First-principles data

Compound, Symmetry, System, Functional, Result, observed
V₂Mo₈Ge₃Si₃, C2, -, r2SCAN, density of states within about 0.4 eV of the Fermi level 0.593 states/eV per atom, -
wurtzite AlP, P63mc, "(11-20) surface, 7.7 Å film", AM05, electron affinity 3.9 eV, -
rhodium ditelluride, Pa3̄, -, r2SCAN, lattice constant a 6.500 Å; density 8.660 g/cm³; mean distance to the nearest neighbour 2.684 Å; shortest distance between two atoms 2.684 Å, "a = 6.441 Å (pyrite, low-temperature form), density = 8.84 g/cm³ (pyrite, polycrystal)"
ZrTaC2, R-3m, "neutral Zr-on-Ta antisite, 28-atom cell, from the pure elements", PBE, formation energy -0.4 eV, -
LaRu₂Si₂, I4/mmm, "neutral ruthenium-site vacancy (V_Ru), 25-atom cell", LDA, density of states within about 0.4 eV of the Fermi level 0.576 states/eV per atom, -
Sn₄S₅TeSe₂, Cm, -, PBE, mean distance from Se to its 3 nearest neighbours 2.755 Å; mean distance from Te to its 3 nearest neighbours 2.924 Å, -
Sn₄Si₄C₅Ge₃, Pm, "neutral silicon-site vacancy (V_Si) (site 2 of 4), 32-atom cell, from the pure elements", PBEsol, formation energy 0.9 eV, -
NbNiSi, F4̄3m, "(1 1 0)-oriented surface, 5.9 Å film", LDA, surface energy 2.2 J/m2, -